Within r2SCAN meta-GGA, In₅N₃As₂ [R3̄m] is found to have a formation energy of 0.19 eV/atom.